a-Ga-Zn-O (cation ratio Ga:Zn = 2:1), Ga atom (bonded to 4 O at 1.79 to 1.89 Å), defect-free, quenched sample 6
functional: LAK on r2SCAN geometries
remark: such values missed their lab check; a learned potential made the glass; the sign means little, as η is near 1
NQCC C_Q for Ga-71: -14.5 MHz

InGaZnO₄ (amorphous, quench rate = 3 K/ps), Ga atom (bonded to 4 O; 3.65 Å from the defect) at interstitial H (charge -1; as a hydroxyl; nearest metals Ga at 2.3 Å, Zn at 2.4 Å, Zn at 2.5 Å, Zn at 2.6 Å and In at 2.6 Å)
functional: HSE06 on r2SCAN geometries
remark: such values missed their lab check; a learned potential made the glass; it may ionize in a larger cell; metals trap two of the electrons, and in HSE06 such forms are almost never as stable as charge +1
NQCC C_Q for Ga-71: 11.3 MHz

a-In-Ga-O (cation ratio In:Ga = 1:5), Ga atom (bonded to 5 O at 1.84 to 2.27 Å), defect-free, quenched sample 5
functional: LAK on r2SCAN geometries
remark: such values missed their lab check; a learned potential made the glass; the sign means little, as η is near 1
NQCC C_Q for Ga-71: -17.6 MHz

amorphous Ga2O3, Ga atom (bonded to 5 O; 3.86 Å from the defect) at interstitial H (charge -1; as H on metal; nearest metals Ga at 1.6 Å, Ga at 2.0 Å, Ga at 2.7 Å, Ga at 2.9 Å and Ga at 2.9 Å)
functional: r2SCAN
remark: such values missed their lab check; a learned potential made the glass; usually not the lowest form at this charge
NQCC C_Q for Ga-71: -16.8 MHz
EFG tensor asymmetry: 0.59

amorphous multicomponent oxide with In, Ga and Zn cations in a mole ratio of 3:2:1, Ga atom (bonded to 4 O; to 5 O without the defect; 2.31 Å from the defect) at an O vacancy holding one H (charge -1; as H on metal; the missing O was bonded to 2 In and 2 Ga; nearest metals Ga at 1.6 Å, Ga at 1.7 Å, In at 2.5 Å, In at 2.9 Å and In at 3.5 Å)
functional: HSE06 on r2SCAN geometries
remark: such values missed their lab check; a learned potential made the glass; metals trap two of the electrons, and in HSE06 such forms are almost never as stable as charge +1; includes a lasting rearrangement of the glass
NQCC C_Q for Ga-71: 23.4 MHz

a-Ga-Zn-O (cation ratio Ga:Zn = 1:1), Ga atom (bonded to 4 O; 3.52 Å from the defect) at interstitial H (charge +1; as a hydroxyl; nearest metals Ga at 2.4 Å, Ga at 2.5 Å, Zn at 2.8 Å, Zn at 2.8 Å and Ga at 3.0 Å)
functional: HSE06 on r2SCAN geometries
remark: such values missed their lab check; a learned potential made the glass
NQCC C_Q for Ga-71: 14.9 MHz

amorphous multicomponent oxide with In, Ga and Zn cations in a mole ratio of 1:4:1, Ga atom (bonded to 4 O at 1.83 to 2.01 Å), defect-free, quenched sample 7
functional: r2SCAN with semicore states
remark: such values missed their lab check; a learned potential made the glass; the sign means little, as η is near 1
NQCC C_Q for Ga-71: 28.1 MHz

amorphous multicomponent oxide with In, Ga and Zn cations in a mole ratio of 2:3:1, Ga atom (bonded to 5 O; 3.77 Å from the defect) at interstitial H (charge -1; as H on metal; nearest metals Zn at 1.7 Å, Zn at 2.0 Å, In at 2.4 Å, In at 2.8 Å and Ga at 3.6 Å)
functional: r2SCAN
remark: such values missed their lab check; a learned potential made the glass; usually not the lowest form at this charge; includes a lasting rearrangement of the glass
NQCC C_Q for Ga-71: -12.8 MHz
EFG tensor asymmetry: 0.20

a-In-Ga-O (cation ratio In:Ga = 1:1), Ga atom (bonded to 4 O; 3.62 Å from the defect) at an O vacancy holding one H (charge +1; as H on metal; the missing O was bonded to 1 In and 2 Ga; nearest metals Ga at 1.6 Å, In at 2.2 Å, Ga at 2.8 Å, In at 3.4 Å and Ga at 3.6 Å)
functional: HSE06 on r2SCAN geometries
remark: such values missed their lab check; a learned potential made the glass; includes a lasting rearrangement of the glass
NQCC C_Q for Ga-71: -19.6 MHz

a-In-Ga-O (cation ratio In:Ga = 1:2), Ga atom (bonded to 4 O; 3.13 Å from the defect) at an O vacancy (charge +2; the missing O was bonded to 3 Ga; nearest metals Ga at 1.9 Å, Ga at 2.2 Å, Ga at 2.6 Å, In at 2.8 Å and Ga at 3.1 Å)
functional: r2SCAN
remark: such values missed their lab check; a learned potential made the glass; includes a lasting rearrangement of the glass
NQCC C_Q for Ga-71: 25.0 MHz
EFG tensor asymmetry: 0.71

amorphous multicomponent oxide with In, Ga and Zn cations in a mole ratio of 10:1:1, Ga atom (bonded to 5 O; 3.27 Å from the defect) at an O vacancy with one H 2.6 Å away (charge -1; as H on metal; the missing O was bonded to 3 In; the metals nearest to the vacant site are In at 1.9 Å, In at 2.2 Å, In at 2.3 Å, In at 2.9 Å and Zn at 3.2 Å)
functional: HSE06 on r2SCAN geometries
remark: such values missed their lab check; a learned potential made the glass; it may ionize in a larger cell; metals trap two of the electrons, and in HSE06 such forms are almost never as stable as charge +1
NQCC C_Q for Ga-71: -22.0 MHz

a-Ga-Zn-O (cation ratio Ga:Zn = 5:1), Ga atom (bonded to 4 O; 3.31 Å from the defect) at interstitial H (charge -1; as H on metal; nearest metals Ga at 1.5 Å, Zn at 2.0 Å, Ga at 3.0 Å, Ga at 3.3 Å and Ga at 3.3 Å)
functional: r2SCAN
remark: such values missed their lab check; a learned potential made the glass; usually not the lowest form at this charge; includes a lasting rearrangement of the glass
NQCC C_Q for Ga-71: -16.7 MHz
EFG tensor asymmetry: 0.76

a-Ga-Zn-O (cation ratio Ga:Zn = 1:2), Ga atom (bonded to 4 O; 3.62 Å from the defect) at interstitial H (charge +1; as a hydroxyl; nearest metals Ga at 2.4 Å, Zn at 2.5 Å, Zn at 2.5 Å, Zn at 2.7 Å and Zn at 2.7 Å)
functional: LAK on r2SCAN geometries
remark: such values missed their lab check; a learned potential made the glass; includes a lasting rearrangement of the glass
NQCC C_Q for Ga-71: -21.1 MHz

amorphous In-Ga oxide (In:Ga = 2:1), Ga atom (bonded to 5 O; 2.57 Å from the defect) at an O vacancy (charge +2; the missing O was bonded to 1 In and 2 Ga; nearest metals Ga at 2.1 Å, In at 2.2 Å, Ga at 2.6 Å, Ga at 2.8 Å and In at 3.6 Å)
functional: HSE06 on r2SCAN geometries
remark: such values missed their lab check; a learned potential made the glass; includes a lasting rearrangement of the glass
NQCC C_Q for Ga-71: 27.5 MHz